Computed values

crystal & case & method & remark & result \\
\hline
gas-phase ligand exchange between NbBr$_5$ and AlH$_3$ to form NbHBr$_4$ and AlH$_2$Br & - & CCSD(T)//ωB97X-D3(BJ) & not checked against measurements & H(products) − H(reactants) at 298 K -65.7 kJ mol⁻¹ \\
the gas-phase reaction Al(CH3CH(CH3)O)I2 → Al(CH3CH(CH3)O)I + I & - & r2SCAN-D4//PBE0-D3(BJ) & not checked against measurements & 298 K enthalpy of reaction 322.1 kJ mol⁻¹ \\
the gas-phase reaction Al(CH3)3 + cyclo[OSiH2OSiH2OSiH2OSiH2] → Al(OSiH2OSiH2OSiH2OSiH2CH3)(CH3)2 & second reactant: a molecular model of a siloxane ring of four Si; surface modeled: silica & r2SCAN-D4//ωB97X-D3(BJ) & not checked against measurements; the new group bends back onto the metal, which a surface may not allow & H(products) − H(reactants) at 298 K -124.2 kJ mol⁻¹ \\
the gas-phase reaction SiI3OCH(CH2N(CH3)2)(CH3) → SiI2OCH(CH2N(CH3)2)(CH3) + I & - & ωB97M-V//PBE0-D3(BJ) & - & 298 K enthalpy of reaction 246.8 kJ mol⁻¹ \\